Computed values

Crystal & Symmetry & Case & Functional & Remark & Result \\
\hline
trigonal VSn3S4Te4 & P3m1, trigonal & - & rMS-RPBEl & - & net magnetic moment μ 0.10 Bohr magnetons per atom \\
tetragonal FeRh7 & I4/mmm, tetragonal & - & HSEsol & - & mean density of states in a window of roughly ±0.2 eV centred on EF 0.715 states/eV per atom; spin polarization P close to the Fermi level 7.67 %; max. atomic spin moment ms 3.700 μ_B \\
BaPbHf2O6 & Fm-3m & - & hybrid DFT (HSE06) & - & ρ 9.239 g/cm^3; average distance from each atom to its closest neighbor 2.249 Å; lattice parameter along the a axis 8.307 Å; average Pb-site bond length (12 nearest neighbors) 2.937 Å \\
NaAu3GeTe4 & P-43m & - & SevenNet-0 (machine-learned potential) & - & bulk modulus B0 28 GPa \\
rhombohedral RaNiCl6 & R-3m, rhombohedral & - & DFT (PBEsol) & without LO-TO splitting & ω_max(Γ) 336 cm-1 \\
orthorhombic Pt5Al & Cmmm, orthorhombic & - & DFT (PBEsol) & - & GH 86.51 GPa; Young's modulus (Voigt–Reuss–Hill average) 233.9 GPa; ν (Hill average) 0.352; polycrystalline longitudinal sound velocity 4.482 km s⁻¹; speed of sound (shear waves, polycrystal) 2.143 km s⁻¹; Debye temperature ΘD from the average sound velocity 292.7 K \\
Hf2N & P42/mnm & - & DFT (r2SCAN) & - & ρ 13.37 g/cm^3; average distance from each atom to its closest neighbor 2.226 Å; lattice parameter along the a axis 5.327 Å; length of lattice vector c 3.248 Å; average Hf-site bond length (3 nearest neighbors) 2.234 Å \\
TiVO4 & Pmc21 & - & DFT (PBEsol) & - & lattice parameter along the a axis 3.780 Å; length of lattice vector b 8.711 Å; length of lattice vector c 5.829 Å; ρ 2.817 g/cm^3; average distance from each atom to its closest neighbor 1.818 Å; minimum first-shell distance around V 1.745 Å \\
monoclinic Mg2Zn5STe6 & Cm, monoclinic & - & hybrid DFT (HSE06) & - & formation energy per atom -0.75 eV atom⁻¹ \\
BaGa2B2Se7 & R32 & - & SCAN0 & - & theoretical bandgap 2.99 eV \\
tetragonal Pb3ZnS4 & P4/mmm, tetragonal & - & B3PW91 & - & theoretical bandgap 1.26 eV \\
orthorhombic La2Zn3Si & Fmmm, orthorhombic & - & r2SCAN+SOC & doubtful: it includes the strain energy of another functional's geometry & formation energy per atom -0.53 eV atom⁻¹ \\
trigonal Rb2LiCrH6 & P-3m1, trigonal & - & WC & without LO-TO splitting & ω_max(Γ) 1505 cm-1 \\
rhombohedral Hf2Mg2C & R-3m, rhombohedral & cell parameters taken from Hf2In2C & DFT-LDA & - & mean density of states in a window of roughly ±0.2 eV centred on EF 0.436 states/eV per atom \\
hexagonal Lu3NiGa2Al3 & P-62m, hexagonal & cell parameters taken from Sc3NiGa2Al3 & DFT (PBEsol) & - & mean density of states in a window of roughly ±0.2 eV centred on EF 0.265 states/eV per atom \\
triclinic Ga3AlP2SbAs & P1, triclinic & under 2 GPa pressure & hybrid DFT (HSE06) & - & maximum distance from P to its first-shell neighbors 2.412 Å; ΔV/V0 -2.515 % \\